{"formula": "SiO2(101) (α-cristobalite, 4.9 single silanols/nm²)", "case": "band of the antisymmetric Mo-Cl stretch of Cl bonded to Mo (one mode per cell) at the reacting site after the step O-H* + MoCl5 → O-MoCl4* + HCl, slab model with a cell area of 1.6 nm²", "xc": "GGA-PBEsol", "remark": "the product may have lower forms", "average length of the stretching bonds [Å]": 2.236}